Simulation summary

amorphous InGaZnO4 with a low mass density of 5.24 g cm⁻³, Zn atom (bonded to 4 O; 3.36 Å from the defect) at interstitial H (charge -1; as H on metal; nearest metals In at 1.9 Å, In at 2.1 Å, Ga at 3.1 Å, Ga at 3.1 Å and Zn at 3.4 Å) | r²SCAN (remark: such values missed their lab check; a learned potential made the glass; usually not the lowest form at this charge) | quadrupole coupling C_Q of ⁶⁷Zn: 25.5 MHz | field-gradient asymmetry η: 0.74